Computed values

We ran GGA-PBEsol on Al1 Cu1 Pt2 (P4/mmm, tetragonal) (+3.6% strain along the [001] axis, no transverse cell relaxation) and found that its D(E) averaged from about 0.2 eV below to about 0.2 eV above EF is 0.222 states/eV per atom, its total energy per atom referenced to zero strain is 14.16 meV atom⁻¹ and its uniaxial stress (tension positive) is 9.203 GPa. When C2 Hf1 N1 Ti2 (P-3m1, trigonal) is calculated with GGA-PBEsol, the D(E) averaged from about 0.2 eV below to about 0.2 eV above EF is 0.241 states/eV per atom, the direction-averaged ωp is 5.112 eV, the basal-plane Drude plasma energy ħω_p is 5.242 eV, the c-axis Drude plasma frequency is 4.841 eV, the direction-averaged ρλ is 12.91 10⁻¹⁶ Ω m² and the in-plane ρλ product is 12.19 10⁻¹⁶ Ω m². When Fe3 Ge8 Mn1 (C222, orthorhombic) is calculated with DFT-LDA, the net magnetic moment μ is 0.33 Bohr magnetons per atom. We ran PET-OMAD-S (machine-learned potential) on α-Sn (Fd-3m, cubic) (uniaxial strain ∥ [001]: -1.6%) and found that its total energy per atom referenced to zero strain is 0.970 meV atom⁻¹ and its uniaxial stress (tension positive) is -0.537 GPa.